r2SCAN gives MgMnN₂ (R3̄m) a formation energy per atom of -0.85 eV atom⁻¹.
r2SCAN+rVV10 gives SrAg₂As₂ (I4/mmm) a mass density of 6.88 g/cm³, an E_compound − E_competing phases of 43 meV per atom, a crystal binding energy relative to isolated atoms of 3.41 eV atom⁻¹ and a density of states at the Fermi level of 0.37 per eV per atom.
r2SCAN predicts that NaPO₃ (R32) has a net spin moment of 0.00 μB/atom.
r2SCAN+U gives Fe7O9F3 (P1) an E_compound − E_competing phases of 26 meV per atom.
r2SCAN+rVV10 gives TlCu₂NbS₄ (P2) a calculated energy band gap of 1.91 eV.
When TmAl2 (Fd-3m) is measured, the saturation moment per atom is 1.6 μB (cubic, low temperature, magnetization). PBE predicts that TmAl2 (Fd-3m) (remark: 4f moments left out) has a net spin moment of 0.00 μB/atom.
PBE predicts that Mn₂Pd₅Ge (P4/mmm) has a formation energy per atom of -0.31 eV atom⁻¹.
PBE predicts that Y4Mn3I (I4/mmm) has a largest atom-resolved magnetic moment of 3.67 μ_B, a magnetisation μ_0M of 0.00 T, an abs(P(E_F)) of 0.0 % and an energetic preference for ferromagnetism over the lowest-lying alternative ordering of -7.6 meV per magnetic atom.
r2SCAN predicts that Li₃Ca₃SbAs₂ (P6̄2m) has an average volume per atom of 22.0 Å³/atom.
r2SCAN predicts that Fr₂AuBr₅ (P4/mmm) (remark: the magnetic order is undecided) has a net spin moment of 0.00 μB/atom.
r2SCAN predicts that TaCo₂B₄ (Immm) has a formation energy per atom of -0.48 eV atom⁻¹.
r2SCAN predicts that K₂RuTaO₆ (P6₃/mmc) has a net spin moment of 0.00 μB/atom.
When Ca3Cr2Si3O12 (Ia-3d) is measured, the formation enthalpy is -6034.6 kJ/mol (uvarovite, 298 K). r2SCAN+U gives Ca3Cr2Si3O12 (Ia-3d) a formation energy per atom of -3.15 eV atom⁻¹.
r2SCAN predicts that cubic perovskite CsSrCl₃ has a bulk modulus K of 23 GPa.
PBE predicts that Zr₉Os₈Cl₂ (P4̄m2) has a mass density of 10.93 g/cm³, a crystal binding energy relative to isolated atoms of 7.32 eV atom⁻¹ and a density of states at the Fermi level of 0.24 per eV per atom.
r2SCAN gives BaSrZr₂O₆ (Cmmm) a mass density of 5.78 g/cm³, an E_compound − E_competing phases of 22 meV per atom and a crystal binding energy relative to isolated atoms of 6.80 eV atom⁻¹.
PBE predicts that EuB3C3 (Pm-3n) has a formation energy per atom of 0.00 eV atom⁻¹.
r2SCAN gives Gd₂Ni₂Pb (P4/mbm) a formation energy per atom of -0.44 eV atom⁻¹.
r2SCAN predicts that ZnCo2Se4 (Fd-3m) has a bulk modulus K of 95 GPa.
r2SCAN+rVV10 gives RbMo2Br7 (C2) a net spin moment of 0.00 μB/atom.
r2SCAN+rVV10 gives Na₂PdBr₆ (R3̄) an average volume per atom of 27.0 Å³/atom.
r2SCAN+rVV10 gives CsRbK₄P₂ (R3̄m) a mass density of 2.85 g/cm³ and a crystal binding energy relative to isolated atoms of 1.90 eV atom⁻¹.
r2SCAN predicts that SrMgRhH₆ (F4̄3m) has an average volume per atom of 10.1 Å³/atom.
HSE06 gives BeCO3 (P213) a calculated minimum direct band gap of 7.83 eV.